DFT results

At the DFT-r2SCAN level, a (100) slab of CsCuCoS$_{2}$ (I-4m2) (thickness t = 3.8 Å) (remark: doubtful) shows a net spin moment of 0.35 Bohr magnetons per atom. According to vdW-DF2, Fe$_{2}$Mo (P6$_{3}$/mmc) has a net spin moment of 0.39 Bohr magnetons per atom. At the DFT-r2SCAN level, Fe$_{6}$CoGe (C2/m) shows a net spin moment of 2.22 Bohr magnetons per atom. According to DFT-r2SCAN, Rh$_{2}$Co$_{3}$Ni (C2/m) has a net spin moment of 1.38 Bohr magnetons per atom.